{"formula": "rhombohedral perovskite NiLaO3", "case": "Fe replacing Ni, substituted fraction x = 1/8", "xc": "r2SCAN+rVV10", "remark": "doubtful: the cells may be in different spin or electronic states, so their differences needn't come from the stated change", "density of states within about 0.4 eV of the Fermi level [states/eV per atom]": 0.118}